Simulation summary

hexagonal Zr3Ni2RhGa3 in P-62m, no. 189 by r²SCAN -> quadrupole coupling size (Ga) 12.4 MHz, highest NQR line (Ga) 6.19 MHz
monoclinic TiNbAu in P21/m, no. 11 by r²SCAN -> quadrupole coupling size (Nb) 57.3 MHz, highest NQR line (Nb) 9.50 MHz
orthorhombic MgNiZn4 in Pmma, no. 51 by r²SCAN -> quadrupole coupling size (Ni) 3.29 MHz, highest NQR line (Ni) 1.87 MHz
monoclinic Mg2In2Sn in C2/c, no. 15 by r²SCAN -> quadrupole coupling size (In) 102 MHz, highest NQR line (In) 16.3 MHz, field gradient Vzz (Sn) 9.70 ×10²¹ V/m², field gradient's asymmetry (Sn) 0.05
tetragonal ScZr2Al in P4/mmm, no. 123 by r²SCAN -> quadrupole coupling size (Zr) 14.5 MHz, highest NQR line (Zr) 3.94 MHz, field gradient Vzz (Al) -0.34 ×10²¹ V/m², field gradient's asymmetry (Al) 0.00, quadrupole coupling size (Al) 1.20 MHz, highest NQR line (Al) 0.359 MHz
La4MgGa in Pm by r²SCAN -> quadrupole coupling size (Ga) 28.4 MHz, highest NQR line (Ga) 14.2 MHz
tetragonal Ta2MoGa in P4/mmm, no. 123 by r²SCAN -> quadrupole coupling size (Mo) 3.81 MHz, highest NQR line (Mo) 1.14 MHz, field gradient Vzz (Ga) -1.56 ×10²¹ V/m², field gradient's asymmetry (Ga) 0.00, quadrupole coupling size (Ga) 6.45 MHz, highest NQR line (Ga) 3.22 MHz
orthorhombic BaNiPu2S4 in Cmcm, no. 63 by r²SCAN -> quadrupole coupling size (Ni) 8.05 MHz, highest NQR line (Ni) 4.61 MHz
Ni2GaO2(BO3) in Pbam by r²SCAN+U -> quadrupole coupling size (B) 2.64 MHz, highest NQR line (B) 1.32 MHz
rhombohedral Tl2Hg(SeO3)2 in R-3m, no. 166 by r²SCAN -> quadrupole coupling size (O) 7.96 MHz, highest NQR line (O) 2.35 MHz
tetragonal CeCu2NpO2S2 in P4mm, no. 99 by r²SCAN -> quadrupole coupling size (O) 0.525 MHz, highest NQR line (O) 0.152 MHz
monoclinic Na2Sc2TiS6 in C2/m, no. 12 by r²SCAN -> quadrupole coupling size (Sc) 2.24 MHz, highest NQR line (Sc) 0.479 MHz, field gradient Vzz (Ti) -0.88 ×10²¹ V/m², field gradient's asymmetry (Ti) 0.55, quadrupole coupling size (Ti) 5.24 MHz, highest NQR line (Ti) 1.09 MHz
hexagonal BaYZn2Ge2 in P63/mmc, no. 194 by r²SCAN -> quadrupole coupling size (Ge) 7.24 MHz, highest NQR line (Ge) 1.21 MHz
orthorhombic HfVAl in Cmcm, no. 63 by r²SCAN -> quadrupole coupling size (V) 2.31 MHz, highest NQR line (V) 0.469 MHz, field gradient Vzz (Al) -1.84 ×10²¹ V/m², field gradient's asymmetry (Al) 0.80, quadrupole coupling size (Al) 6.51 MHz, highest NQR line (Al) 1.78 MHz
Pt2ZnIn2 in Immm by r²SCAN -> quadrupole coupling size (In) 126 MHz, highest NQR line (In) 20.8 MHz
tetragonal GdZrSb in I4/mmm, no. 139 by r²SCAN+rVV10 -> quadrupole coupling size (Zr) 0.560 MHz, highest NQR line (Zr) 0.153 MHz, field gradient Vzz (Sb) 2.24 ×10²¹ V/m², field gradient's asymmetry (Sb) 0.00, quadrupole coupling size (Sb) 29.4 MHz, highest NQR line (Sb) 8.81 MHz